Simulation summary

Crystal & Space group & Method & Result \\
\hline
CaLaPt2Si2 & P-3m1 & DFT (r2SCAN) & permittivity at 633 nm (ε1) -7.6; permittivity at 633 nm (ε2) 12 \\
NiZn15 & P-6m2 & DFT (r2SCAN) & energy of formation -0.05 eV per atom \\
CaIrBi2 & P4/nmm & r2SCAN+rVV10 & field gradient Vzz (Ca) -1.39 ×10²¹ V/m²; field gradient's asymmetry (Ca) 0.00; quadrupole coupling size (Ca) 1.37 MHz; highest NQR line (Ca) 0.293 MHz \\
AgTe5 & Cmcm & r2SCAN+rVV10 & mean Bader basin volume (Ag) 20.4 Å³; mean Bader basin volume (Te) 31.2 Å³ \\
CsTl2NpBr6 & P2_1/c & r2SCAN+U & nearest neighbours (Np–Br) 2.90 Å; nearest neighbours (Tl–Br) 3.26 Å; nearest neighbours (Cs–Br) 3.50 Å \\
Ag3In2GaSe6 & C2 & r2SCAN+rVV10 & distance to the next valence band 0.11 eV \\
La2Ni4AlSi & P-3m1 & DFT (r2SCAN) & plasma frequency 4.32 eV; rms Fermi velocity 4.12 ×10⁵ m/s; resistivity times mean free path 12.0 ×10⁻¹⁶ Ω m²; lowest plasma frequency 2.90 eV; highest plasma frequency 4.88 eV; resistivity times mean free path along best axis 9.65 ×10⁻¹⁶ Ω m² \\
La2Ni3RhAs4 & P-4m2 & DFT (r2SCAN) & mean Bader basin volume (La) 20.3 Å³; mean Bader basin volume (Ni) 13.2 Å³; mean Bader basin volume (Rh) 18.3 Å³; mean Bader basin volume (As) 19.0 Å³ \\